B-Nb2O5 (C2/c), Hf on Nb's site; DD-RSH-CAM (remark: a charge may not be stable; this method missed its lab check on levels); classical barrier for electron capture by multiphonon emission at a center of charge 0 0.31 eV
argutite (GeO₂), point defect Na(Ge); DD-RSH-CAM; classical barrier for electron capture by multiphonon emission at a center of charge -2 0.14 eV
alpha-quartz O₂Si, point defect Sb(Si); r2SCAN with HSE06 band edges (remark: this method missed its lab check on levels); classical barrier ΔEb for non-radiative hole capture in the -1 charge state 1.17 eV